Computed values

Calculations on Hf₂Mn₃Ir (space group #166) with r2SCAN meta-GGA yield a solar-weighted absorptance of a planar surface of 43 %, a visible light transmittance of a film 10 nm thick of 20 %, a −ε_1/ε_2 at 633 nm of 0.00, a 633 nm reflectivity of 54 %, an imaginary part of the interband dielectric function averaged over 800–2500 nm of 40.8 and a spectrally averaged (700–1350 nm) volume-normalised absorption of a small nanosphere in water of 4.5 μm² per μm³.

Calculations on CaCu₆O₈ (space group #225) with r2SCAN meta-GGA yield a solar-weighted absorptance of a planar surface of 70 %, a visible light transmittance of a film 10 nm thick of 66 %, a −ε_1/ε_2 at 633 nm of 0.00, a 633 nm reflectivity of 24 %, an imaginary part of the interband dielectric function averaged over 800–2500 nm of 10.0 and a spectrally averaged (700–1350 nm) volume-normalised absorption of a small nanosphere in water of 11.0 μm² per μm³.

Calculations on Y14N9S5 (space group R-3m) with r2SCAN meta-GGA yield a solar-weighted absorptance of a planar surface of 55 %, a visible light transmittance of a film 200 nm thick of 11 %, a 555 nm reflectivity of 7 % and a reflectance contrast between polarisations at 555 nm of 11 points.

With r2SCAN meta-GGA, we obtain for K₈TaMo₇O₂₄ (space group #123) a solar-weighted absorptance of a planar surface of 41 %, a visible light transmittance of a film 10 nm thick of 97 %, a −ε_1/ε_2 at 633 nm of 2.15, a 633 nm reflectivity of 64 %, a reflectance contrast between polarisations at 633 nm of 10 points and an imaginary part of the interband dielectric function averaged over 800–2500 nm of 6.3.

With r2SCAN meta-GGA, we obtain for AlTa₇N₈ (space group #225) a solar-weighted absorptance of a planar surface of 18 %, a visible light transmittance of a film 10 nm thick of 27 %, a −ε_1/ε_2 at 800 nm of 1.61, a 800 nm reflectivity of 86 % and a reflectance contrast between polarisations at 800 nm of 0 points.

Calculations on NiCrO₂ (space group #11) (wavelength: 633, thickness: 10) with r2SCAN meta-GGA yield a solar-weighted absorptance of a planar surface of 72 %, a visible light transmittance of a film 10 nm thick of 65 %, a width of the hyperbolic energy window of 0.00 eV, a reflectance contrast between polarisations at 633 nm of 6 points and a redness minus yellowness (a* − b*) of 8.0.

With r2SCAN meta-GGA, we obtain for V₃PtN (space group #221) a solar-weighted absorptance of a planar surface of 40 %, a visible light transmittance of a film 10 nm thick of 18 %, a −ε_1/ε_2 at 633 nm of 0.04, a 633 nm reflectivity of 60 %, an imaginary part of the interband dielectric function averaged over 800–2500 nm of 46.8 and a spectrally averaged (700–1350 nm) volume-normalised absorption of a small nanosphere in water of 3.4 μm² per μm³.

Calculations on CaMgCoH6 (space group P4/nmm) with r2SCAN meta-GGA yield a solar-weighted absorptance of a planar surface of 69 %, a visible light transmittance of a film 200 nm thick of 3 %, a −ε_1/ε_2 at 555 nm of 0.00 and a 555 nm reflectivity of 15 %.